{"compound": "Sn₅Pd", "space_group": "Fmmm", "system": "zinc on the palladium site (ZnPd), 1 out of 4", "method": "HSEsol", "mean density of states in a window of roughly ±0.4 eV centred on E_F [states/eV per atom]": 0.377}
{"compound": "Sn₉La₂Mg", "space_group": "P4/mmm", "method": "optB86b-vdW", "mean density of states in a window of roughly ±0.4 eV centred on E_F [states/eV per atom]": 0.520}